| Formula | Case | Method | Remark | Result |
|---|---|---|---|---|
| a free-standing (100) film of 3 cation layers cut from polar orthorhombic (Pca21) Hf0.5Zr0.5O2 | polar axis c, Hf and Zr in alternate planes, bare | r2SCAN+rVV10 | not checked against measurements; it may have no barrier to the lower form; only metastable | surface energy σ (mean of both faces) 2.25 J/m^2; energy with respect to the bulk monoclinic (P21/c) phase 1232.3 meV per cation; ΔE above the lowest-energy configuration found for the same film 263 meV per cation; vacuum level offset ΔE_vac (positive polar face minus negative polar face) -0.12 eV |
| a free-standing (001) film of 6 cation layers cut from antipolar orthorhombic (Pbca) HfO2 | indexed on a 10.0 × 5.2 × 5.0 Å cell, bare | one-shot HSE06 on r2SCAN+rVV10 orbitals and geometries | not checked against measurements; it may have no barrier to the lower form; only metastable | surface energy σ (mean of both faces) 1.75 J/m^2; energy with respect to the bulk monoclinic (P21/c) phase 531.5 meV per cation |
| a free-standing (100) film of 6 cation layers cut from α-PbO2-type (Pbcn) TiO2 | indexed on a 4.5 × 5.5 × 4.9 Å cell, with 1 HF taken up on each face per 27 Å² cell | r2SCAN on r2SCAN+rVV10 geometries | not checked against measurements | surface energy σ (mean of both faces, relative to the crystal and free HF at 0 K) 0.29 J/m^2; adsorption energy per HF relative to the bare film (negative if favorable) -1.982 eV |
| isolated slab with 6 metal-atom layers built from bulk P42/nmc ZrO2 in the (001) orientation | indexed with a = 3.6 Å, b = 3.6 Å, c = 5.2 Å, (2×1) surface cell, unpassivated | PBEsol on r2SCAN+rVV10 geometries | not checked against measurements; it may have no barrier to the lower form; only metastable | surface energy σ (mean of both faces) 1.35 J/m^2; energy with respect to the bulk monoclinic (P21/c) phase 442.7 meV per cation; unsigned vacuum potential jump ΔV_vac between opposite faces 0.00 eV |